near-interfacial V_O defect containing 2 added H atoms, a-HfO₂ on a-InGa₃Zn₂O₈ (0.7 Å into the amorphous InGa3Zn2O8 from interface 1) was studied in DFT-r2SCAN (remark: one site in one model; not checked against measurements), where its binding energy (positive if bound) relative to 2 free H atoms (charge 0 before and after) equals 4.04 eV.
an O vacancy with added 2 H near the interface of SiO2 on Si(001) (model 2) (0.2 Å into the amorphous SiO2 from interface 1) was studied in DFT-HSE06 (remark: one site in one model; not checked against measurements), where its binding energy (positive if bound) relative to 2 free H atoms (charge +2 before and after) equals 5.88 eV, its binding energy (positive if bound) relative to 2 free H atoms (charge +1 before and after) equals 6.00 eV, its binding energy (positive if bound) relative to 2 free H atoms (charge 0 before and after) equals 5.65 eV, its binding energy (positive if bound) relative to 2 free H atoms (Fermi level at the VBM of Si) equals 5.65 eV, its binding energy (positive if bound) relative to 2 free H atoms (Fermi level at mid-gap of Si) equals 5.65 eV and its binding energy (positive if bound) relative to 2 free H atoms (Fermi level at the CBM of Si) equals 5.65 eV.
Within DFT-r2SCAN, a V_O–2H complex near the Al₂O₃/GaN(0001) interface (1.1 Å into the amorphous Al2O3 from interface 1, the Ga face, (0001), of GaN against Al2O3) (remark: one site in one model; includes a wider rearrangement of the stack; not checked against measurements) is found to have a binding energy (positive if bound) relative to 2 free H atoms (charge +1 before and after) of 4.34 eV.
Within DFT-r2SCAN, the Ge-Ge + 2H complex at a regular bond near the GeO₂/Ge(001) interface (1.1 Å into the Ge from interface 1) (remark: one site in one model; not checked against measurements) is found to have a binding energy (positive if bound) relative to 2 free H atoms (charge 0 before and after) of 4.23 eV, a binding energy (positive if bound) relative to 2 free H atoms (Fermi level at the VBM of Ge) of 4.23 eV, a binding energy (positive if bound) relative to 2 free H atoms (Fermi level at mid-gap of Ge) of 4.23 eV and a binding energy (positive if bound) relative to 2 free H atoms (Fermi level at the CBM of Ge) of 4.23 eV.
Within DFT-r2SCAN, near-interfacial V_O defect containing 2 added H atoms, a-HfO₂ on a-SiO₂ (2.7 Å into the amorphous HfO2 from interface 1) (remark: one site in one model; not checked against measurements) is found to have a binding energy (positive if bound) relative to 2 free H atoms (charge +1 before and after) of 4.37 eV, a binding energy (positive if bound) relative to 2 free H atoms (charge 0 before and after) of 6.09 eV and a binding energy (positive if bound) relative to 2 free H atoms (Fermi level at the CBM of amorphous HfO2) of 6.85 eV.
Within DFT-r2SCAN, 2 H added to a Ga vacancy near the interface of a-Al₂O₃ deposited on a-InGaZnO₄ (2.2 Å into the amorphous InGaZnO4 from interface 1) (remark: one site in one model; includes a wider rearrangement of the stack; not checked against measurements) is found to have a binding energy (positive if bound) relative to 2 free H atoms (charge +3 before and after) of 8.49 eV, a binding energy (positive if bound) relative to 2 free H atoms (charge +2 before and after) of 8.46 eV, a binding energy (positive if bound) relative to 2 free H atoms (charge +1 before and after) of 8.80 eV and a binding energy (positive if bound) relative to 2 free H atoms (charge 0 before and after) of 8.69 eV.
a regular C-C bond with added 2 H near the interface of SiO2 on the polar faces of 4H-SiC (model 4) (1.1 Å into the 4H-SiC from interface 1, the Si face, (0001), of 4H-SiC against SiO2) was studied in HISS (remark: one site in one model; the passivant doesn't stay bonded at the defect; its depth differs with its charge; not checked against measurements), where its binding energy (positive if bound) relative to 2 free H atoms (Fermi level at the VBM of 4H-SiC) equals 6.26 eV.
Within DFT-r2SCAN, V_Si + 2 H near the HfSiO₄/Si(001) interface (3.1 Å into the Si from interface 1, the upper (001) face of Si against HfSiO4) (remark: one site in one model; includes a wider rearrangement of the stack; the defect moves or rebonds away from this site; not checked against measurements) is found to have a binding energy (positive if bound) relative to 2 free H atoms (charge 0 before and after) of 5.08 eV, a binding energy (positive if bound) relative to 2 free H atoms (charge -1 before and after) of 5.14 eV, a binding energy (positive if bound) relative to 2 free H atoms (Fermi level at the VBM of Si) of 5.08 eV, a binding energy (positive if bound) relative to 2 free H atoms (Fermi level at mid-gap of Si) of 5.08 eV and a binding energy (positive if bound) relative to 2 free H atoms (Fermi level at the CBM of Si) of 5.08 eV.
a V_S–2H complex near the a-HfO₂/monolayer MoS₂ interface (1.5 Å into the monolayer MoS2 from interface 1) was studied in HISS (remark: one site in one model; not checked against measurements), where its binding energy (positive if bound) relative to 2 free H atoms (charge -2 before and after) equals 4.27 eV.
an O vacancy with added 2 H near the interface of amorphous SiO2 on amorphous InGaZnO4 (3.1 Å into the amorphous InGaZnO4 from interface 2) was studied in DFT-r2SCAN (remark: one site in one model; a lower structure may be missing; not checked against measurements), where its binding energy (positive if bound) relative to 2 free H atoms (charge +2 before and after) equals 5.86 eV.
Within DFT-r2SCAN, the V_N + 2H defect close to the interface of Si₃N₄ on the polar faces of Al₀.₂₅Ga₀.₇₅N (1.2 Å into the amorphous Si3N4 from interface 1, the metal face, (0001), of Al0.25Ga0.75N against Si3N4) (remark: one site in one model; the defect moves or rebonds away from this site; not checked against measurements) is found to have a binding energy (positive if bound) relative to 2 free H atoms (charge +3 before and after) of 6.50 eV and a binding energy (positive if bound) relative to 2 free H atoms (Fermi level at the VBM of Al0.25Ga0.75N) of 6.50 eV.